compound & symmetry & functional & result \\
\hline
SnHf$_2$WS$_8$ & C2/m & DFT-PBE & enthalpy of formation -0.95 eV per atom \\
Sr2SI2 & Ibam & HSE06@PBE & calculated E$_g$ (direct) 4.098 eV \\